Ge9Si7 [Pm], (100) in-plane biaxial strain of -1.2% by Tersoff (force field) -> energy relative to the unstrained cell 3.618 meV/atom, mean in-plane stress, positive in tension -2.288 GPa
Cd2Hg2ZnTe5 [R3m], (0001) in-plane biaxial strain of -0.75% by MACE-MPA-0 (machine-learned potential) -> energy relative to the unstrained cell 0.867 meV/atom, mean in-plane stress, positive in tension -0.526 GPa